We ran r²SCAN+rVV10 on (Gd, H) co-doped anatase TiO2 (1 Gd_Ti + 1 H_i in 16 f.u.) (lowest-energy configuration found, zero stress, space group Pm) (remark: not checked against measurements) and found that its mean bond distance around Ti is 1.944 Å, its minimum bond length around Ti is 1.809 Å, its effective coordination number of Ti is 5.8, its largest deviation of Ti from its ideal lattice site is 0.19 Å, its mean bond distance around Gd is 2.205 Å and its minimum bond length around Gd is 2.141 Å. We ran r²SCAN+rVV10 on perovskite-type CaTiO3 in which 1 Ca are replaced by Bi and 1 Ca by K, per 8 formula units (lowest-energy configuration found, zero stress, space group Pmm2) (remark: not checked against measurements; functionals give different space groups) and found that its mean bond distance around Ti is 1.932 Å, its minimum bond length around Ti is 1.796 Å, its effective coordination number of Ti is 5.4, its largest deviation of Ti from its ideal lattice site is 0.21 Å and its largest deviation of O from its ideal lattice site is 0.49 Å. When an anatase TiO2/HfO2 (100) superlattice (2 and 1 cation planes in turn, stress-free, space group Imma) is calculated with r²SCAN+rVV10 (remark: not checked against measurements; functionals give different space groups), the mean bond distance around Ti is 1.969 Å, the minimum bond length around Ti is 1.906 Å, the effective coordination number of Ti is 5.9, the largest deviation of Ti from its ideal lattice site is 0.06 Å, the mean bond distance around Hf is 2.036 Å and the minimum bond length around Hf is 1.998 Å. When (B, Ta) co-doped anatase TiO2 (1 B_Ti + 1 Ta_Ti in 16 f.u.) (minimum-energy configuration among those examined, symmetry P1, at zero applied stress) is calculated with r²SCAN+rVV10 (remark: not checked against measurements), the mean bond distance around Ti is 1.943 Å, the effective coordination number of Ti is 5.9, the mean bond distance around Ta is 1.956 Å, the effective coordination number of Ta is 5.6, the mean bond distance around B is 1.379 Å and the effective coordination number of B is 3.